First-principles data

formula & space group & functional & shear modulus [GPa] & elastic modulus [GPa] \\
\hline
monoclinic Pt2VO6 & #12 & r2SCAN+U & 63 & 171 \\
orthorhombic AgInTeSe & #24 & r2SCAN+rVV10 & 13 & 35 \\
orthorhombic BeSiSb2 & #51 & DFT (r2SCAN) & 45 & 108 \\
tetragonal Mg5V6O10F2 & #123 & r2SCAN+U & 98 & 243 \\
Hf2CTe & P63/mmc & DFT (r2SCAN) & 104 & 254 \\
hexagonal Au2TlSb & #187 & DFT (r2SCAN) & 19 & 52 \\
SrCa2PbSe3S & P4/mmm & DFT (r2SCAN) & 32 & 79 \\
tetragonal ScZrSb & #139 & r2SCAN+rVV10 & 42 & 109 \\
Hf2Zr2Ta2O13 & C2/m & DFT (r2SCAN) & 48 & 132 \\
trigonal FeCu3Al6 & #164 & DFT (r2SCAN) & 84 & 205 \\
cubic Ca3InTe4 & #221 & DFT (r2SCAN) & 22 & 57 \\
hexagonal Hf3CuBe2Ge3 & #189 & DFT (r2SCAN) & 103 & 249 \\
triclinic HfGeBr4Cl2 & #1 & DFT (r2SCAN) & 4 & 11 \\
triclinic Bi12WMo3Te2O36 & #1 & DFT (r2SCAN) & 55 & 131 \\
tetragonal ZrGeTe & #129 & DFT (r2SCAN) & 34 & 80 \\
V4S7 & P21/m & DFT (r2SCAN) & 19 & 47 \\
tetragonal LiY2MgSn2Bi2 & #115 & r2SCAN+rVV10 & 40 & 96 \\
triclinic yttrium zirconate & #2 & DFT (r2SCAN) & 72 & 189 \\
Mg4B4O & P-3m1 & DFT (r2SCAN) & 66 & 169 \\
rhombohedral Mg2AlVO6 & #146 & DFT (r2SCAN) & 95 & 242 \\
Be2SeS & P-4m2 & r2SCAN+rVV10 & 63 & 154 \\
NaMnSe2 & R-3m & DFT (r2SCAN) & 24 & 61 \\
cubic Fe3Pt & #223 & DFT (r2SCAN) & 90 & 234 \\
orthorhombic MgHfZrN3 & #44 & DFT (r2SCAN) & 169 & 408 \\
TlAu3S2 & Ima2 & DFT (r2SCAN) & 11 & 30 \\
monoclinic zirconium tungstate & #12 & DFT (r2SCAN) & 24 & 51 \\
cubic Ca2Y6SbSe7 & #225 & DFT (PBEsol) & 45 & 111 \\
tetragonal TaNi2B2 & #139 & DFT (PBEsol) & 181 & 452 \\
orthorhombic Na2AuP & #63 & DFT (r2SCAN) & 17 & 44 \\
SrLaFe9Pt3InSb36 & P3 & DFT (r2SCAN) & 66 & 160 \\
hexagonal LiBaC12 & #191 & DFT (r2SCAN) & 104 & 254 \\
Be2TeS & I-42d & DFT (r2SCAN) & 54 & 131 \\